First-principles data

Compound, System, Method, Remark, "Core-level N 1s binding energy (from the vacuum level of the adsorbate-free surface, calibrated to one measured line) [eV]", Core-level N 1s binding-energy shift (relative to the substrate's own line) [eV]
pristine β-Si₃N₄(0001), "surface N atom (bonded to 2 Si, and to Ta of the adsorbate; 0.2 Å below the adsorbate-free surface's top heavy atom) beside intact adsorbed TaCl5, adsorbate coverage of 0.67 per nm²", HSE06 ΔSCF on r2SCAN+rVV10 geometries, "its lab check passed, but had no case like this; the surface is metastable, as it has a lower form; partly dissociated, with a bond stretched by over 18%; less sure, as electrons probably drifted into a level that the hole pulls down", 403.68, 1.02